compound; symmetry; theory; energy of formation [eV/atom]; observed
KPrMo2O8; C2/c; HSEsol; -2.46; -
magnesium mercury selenide Mg3Hg2Se5; I-4m2; r²SCAN+rVV10; -0.95; -
zinc molybdenum oxide Zn35MoO36; Cm; r2SCAN meta-GGA; -1.59; -
AuGeTe; P2_13; r²SCAN+rVV10; -0.04; -
sodium copper titanium sulfide NaCuTiS3; Pnma; r²SCAN+rVV10; -1.25; -
K-Au-Tl compound KAu3Tl4; P4/mmm; r2SCAN meta-GGA; -0.15; -
Mg-Cu compound MgCu2; P6_3/mmc; r2SCAN meta-GGA; -0.12; MgCu2 (C15, Fd-3m): formation enthalpy = -35 kJ/mol, or -0.121 eV/atom
bismuth magnesium niobium oxide BiMg32Nb15O72; P3; r2SCAN meta-GGA; -2.94; -